formula; space group; theory; magnetic moment per atom [μB per atom]
SiS2 (silicon disulfide); C2/c, no. 15; r²SCAN; 0.00